stage-1 RbC8: theory against experiment

### Band gap
| source | value | notes |
|---|---|---|
| expt. | 0 eV | a metal, no gap |
| revPBE+D3(BJ) | 0.00 eV | calculated |
| revPBE | 0.00 eV | calculated |
| DFT-LDA | 0.00 eV | calculated |
| r2SCAN+rVV10 | 0.00 eV | calculated |
| RPBE | 0.00 eV | calculated |
| SCAN | 0.00 eV | calculated |
| DFT (PBE) | 0.00 eV | calculated |
| PBE+D3(BJ) | 0.00 eV | calculated |
| PBE+D3 | 0.00 eV | calculated |
| LAK | 0.00 eV | calculated |
| DFT (r2SCAN) | 0.00 eV | calculated |

### Debye temperature
| source | value | notes |
|---|---|---|
| expt. | 361.9 K | calorimetric, low-temperature calorimetry |
| r2SCANh | 768 K | calculated |
| BLYP | 256 K | calculated |
| PBE0 | 763 K | calculated |
| AM05 | 349 K | calculated |
| DFT-LDA | 384 K | calculated |
| optB88-vdW | 341 K | calculated |
| rev-vdW-DF2 | 343 K | calculated |
| DFT (PBE) | 299 K | calculated |
| hybrid DFT (HSE06) | 758 K | calculated |
| DFT (r2SCAN) | 354 K | calculated |
| r2SCAN+D3 | 364 K | calculated |
| DFT (PBEsol) | 354 K | calculated |
| rVV10 | 333 K | calculated |
| BEEF-vdW | 279 K | calculated |

### Formation energy
| source | value | notes |
|---|---|---|
| expt. | -48.5 kJ/mol, or -0.0559 eV/atom | formation enthalpy, from graphite and excess metal |
| DFT (PBE) | -0.153 eV/atom | calculated |
| DFT (PBEsol) | -0.061 eV/atom | calculated |
| revPBE | -0.014 eV/atom | calculated |
| PET-OMAD-S (machine-learned potential) | -0.071 eV/atom | calculated |
| BEEF-vdW | -0.031 eV/atom | calculated |
| r2SCAN0 | -0.046 eV/atom | calculated |
| LAK | -0.05 eV/atom | calculated |
| MS2 | -0.031 eV/atom | calculated |
| DFT-LDA | -0.077 eV/atom | calculated |
| vdW-DF-cx | -0.049 eV/atom | calculated |
| hybrid DFT (HSE06) | -0.034 eV/atom | calculated |
| PBE0 | -0.032 eV/atom | calculated |
| DFT (r2SCAN) | -0.059 eV/atom | calculated |
| r2SCAN+D3 | -0.044 eV/atom | calculated |